{"compound": "interstitial H near the interface of Al2O3 on cation-terminated In0.5Ga0.5As(001)", "system": "4.3 Å into the In0.5Ga0.5As from interface 1, the upper cation-terminated (001) face of In0.5Ga0.5As against Al2O3, bonded to 1 As at charge +1, bonded to 1 Ga at charge -1", "method": "TASK", "remark": "one site in one model; one charge is only metastable; its depth differs with its charge; the same calculation in HSE06 missed its lab check", "ε(+1/0) − E_VBM, In0.5Ga0.5As [eV]": 1.04}